Computed values

At the GGA-PBEsol level, Al₂InScO₆ [R3, rhombohedral] shows a single-crystal elastic constant C13 of 96.48 GPa, a single-crystal elastic constant C33 of 253.5 GPa, a single-crystal elastic constant C44 of 97.07 GPa, a Poisson's ratio νH in the Hill approximation of 0.269, a polycrystalline longitudinal sound velocity of 7.888 km/s and a polycrystalline shear wave velocity of 4.432 km/s. At the r2SCAN+D3(BJ) level, Ga4TeSeS2 [P3m1] shows a single-crystal elastic constant C13 of 10.01 GPa, a single-crystal elastic constant C33 of 32.33 GPa, a single-crystal elastic constant C44 of 9.74 GPa and a Poisson's ratio νH in the Hill approximation of 0.236. According to DFT-LDA, AlYN₂ [R3̄m, rhombohedral] has a single-crystal elastic constant C13 of 102.0 GPa, a single-crystal elastic constant C33 of 434.2 GPa and a single-crystal elastic constant C44 of 112.7 GPa. At the DFT-LDA level, δ-tungsten mononitride shows a single-crystal elastic constant C13 of 299.5 GPa, a single-crystal elastic constant C33 of 785.1 GPa, a single-crystal elastic constant C44 of 135.7 GPa, a Poisson's ratio νH in the Hill approximation of 0.305, a polycrystalline longitudinal sound velocity of 6.411 km/s and a polycrystalline shear wave velocity of 3.393 km/s. According to PBE+D3(BJ), ScSbSTe₂ [R3m, rhombohedral] has a single-crystal elastic constant C13 of 18.49 GPa, a single-crystal elastic constant C33 of 50.10 GPa, a single-crystal elastic constant C44 of 22.55 GPa and a Poisson's ratio νH in the Hill approximation of 0.243. According to GGA-PBEsol, ZnHgS2 [P-4m2] has a single-crystal elastic constant C13 of 60.22 GPa, a single-crystal elastic constant C33 of 89.37 GPa, a single-crystal elastic constant C44 of 32.85 GPa, a Poisson's ratio νH in the Hill approximation of 0.349, a polycrystalline longitudinal sound velocity of 4.018 km/s and a polycrystalline shear wave velocity of 1.935 km/s. According to WC, wurtzite boron monophosphide has a single-crystal elastic constant C13 of 28.74 GPa, a single-crystal elastic constant C33 of 465.7 GPa, a single-crystal elastic constant C44 of 134.2 GPa, a Poisson's ratio νH in the Hill approximation of 0.136, an empirically estimated Vickers hardness of 24.78 GPa and a polycrystalline longitudinal sound velocity of 11.39 km/s. Measurements on BP (F-43m) find a Poisson's ratio of 0.19. Measurements on BP (sphalerite, F-43m) find a microindentation hardness of 3700 kgf/mm². According to GGA-PBE, NiPtAgAl [P4mm] has a single-crystal elastic constant C13 of 137.3 GPa, a single-crystal elastic constant C33 of 171.2 GPa, a single-crystal elastic constant C44 of 79.32 GPa, a Drude ħω_p (rms average over x, y and z) of 5.188 eV, an intraband plasma frequency ωp (E ∥ ab) of 5.073 eV and a c-axis unscreened plasma energy of 5.410 eV.